Calculated properties

When a praseodymium substitutional on yttrium in orthorhombic GaY3S6 [Cmc2_1] (4a site (0, 0.1, 0), most favorable growth conditions for the defect) is calculated with r2SCAN with HSE06 band edges, the formation energy in the 0 charge state with the Fermi level at the valence band maximum is 0.13 eV.